Computed values

Au4In2Sb(0001) surface [R-3m], 13.2 Å film by HSE06 (remark: doubtful: it includes the strain energy of another functional's geometry) -> surface energy γ 0.79 J/m2
YNi2Al2(100) surface [I4/mmm], 7.9 Å film by HSE06 (remark: doubtful: it includes the strain energy of another functional's geometry) -> surface energy γ 1.57 J/m2
HfPd3Al2(10-10) surface [P-3m1], 11.5 Å film by HSE06 (remark: doubtful: it includes the strain energy of another functional's geometry) -> surface energy γ 1.73 J/m2
LaRh2P2(100) surface [P4/nmm], 10.4 Å film by PBEsol -> surface energy γ 1.26 J/m2
heazlewoodite-type trinickel diselenide(10-10) surface, 5.1 Å film by r2SCAN -> surface energy γ 0.93 J/m2
NaCd4As3 [R-3m], (11-20) surface, 8.9 Å film by SOGGA (remark: doubtful: it includes the strain energy of another functional's geometry) -> surface energy γ 0.51 J/m2
ScPtCu(100) surface [I4mm], 5.0 Å film by HSE06 (remark: doubtful: it includes the strain energy of another functional's geometry) -> surface energy γ 1.85 J/m2
ordered W0.5Mo0.5Al(110) surface [P4mm], 6.8 Å film by PBEsol -> surface energy γ 2.11 J/m2
lithium iodate(10-10) surface [P6_3], 18.7 Å film by SevenNet-0 (machine-learned potential) -> surface energy γ 0.36 J/m2
body-centered tetragonal tin(101) surface [I4/mmm], 10.3 Å film by HSE06 (remark: doubtful: it includes the strain energy of another functional's geometry) -> surface energy γ 0.38 J/m2 [expt.: Sn (phase not stated): mean surface energy 0.685 J/m² (at high temperature, zero creep)]
TaWCo4 [P63mc], (10-10) surface, 8.1 Å film by r2SCAN -> surface energy γ 3.16 J/m2
trigonal tellurium(0001) surface, 15.9 Å film by BLYP (remark: doubtful: it includes the strain energy of another functional's geometry) -> surface energy γ 0.33 J/m2